Simulation summary

crystal & symmetry & case & method & remark & result \\
\hline
WMoSi4 & Imma & - & r2SCAN+SOC & - & density of states within about 0.4 eV of the Fermi energy 0.094 states/eV per atom \\
BaZrAl4Si4 & P2/m & - & vdW-DF-C09 & doubtful: the k-mesh, or the interpolation on it, may be too coarse & density of states within about 0.4 eV of the Fermi energy 0.362 states/eV per atom \\
Ti3Co3Ge2Si & P3 & - & DFT-r2SCAN & - & density of states within about 0.4 eV of the Fermi energy 0.681 states/eV per atom \\
Al5Ni3Co2 & Cmmm, orthorhombic & neutral Al_{Ni} (site 1 of 2), calculated in a cell of 40 atoms & r2SCAN+rVV10 & - & density of states within about 0.4 eV of the Fermi energy 0.442 states/eV per atom \\
SnIn & I-4m2, tetragonal & - & DFT-r2SCAN & - & density of states within about 0.4 eV of the Fermi energy 0.537 states/eV per atom \\
AgTe3 & Im-3m, cubic & - & DFT-PBE & doubtful & density of states within about 0.4 eV of the Fermi energy 0.448 states/eV per atom \\
Hf3Rh3Si2Ge & P-6 & - & DFT-PBEsol & - & density of states within about 0.4 eV of the Fermi energy 0.576 states/eV per atom \\
IrCdSr3O6 & R-3c, rhombohedral & - & DFT-PBE & doubtful & density of states within about 0.4 eV of the Fermi energy 0.340 states/eV per atom; spin polarization near the Fermi level -44.78 % \\
SrCu4As2 & R-3m & - & DFT-PBEsol & - & density of states within about 0.4 eV of the Fermi energy 0.240 states/eV per atom \\
ZrHfCo4Si4 & P4/mmm, tetragonal & - & PW91 & - & density of states within about 0.4 eV of the Fermi energy 0.577 states/eV per atom \\
WTaO4 & Cmmm, orthorhombic & Br_{O} (next to 2 Ta and 1 W), 6.25% Br doping & r2SCAN+rVV10 & - & density of states within about 0.4 eV of the Fermi energy 0.418 states/eV per atom \\
InHf2N3 & Immm, orthorhombic & - & DFT-PBEsol & - & density of states within about 0.4 eV of the Fermi energy 0.297 states/eV per atom; unscreened plasma energy averaged over polarisation directions 5.122 eV; bulk resistivity × MFP, directional mean 13.39 10⁻¹⁶ Ω m²; mixing energy relative to HfN and InN in the Fm-3m structure 194.8 meV atom⁻¹ \\
GeAlAsSe & P4/mmm, tetragonal & neutral As_{Ge}, calculated in a cell of 32 atoms & DFT (LDA) & - & density of states within about 0.4 eV of the Fermi energy 0.242 states/eV per atom \\
TaNbN2 & P321 & - & DFT-PBE & doubtful & density of states within about 0.4 eV of the Fermi energy 0.128 states/eV per atom \\
V2CN & P4/mmm, tetragonal & - & DFT-PBE & - & density of states within about 0.4 eV of the Fermi energy 0.691 states/eV per atom \\
SrHfNi2Bi2 & R3m & - & revTPSS & - & density of states within about 0.4 eV of the Fermi energy 0.240 states/eV per atom \\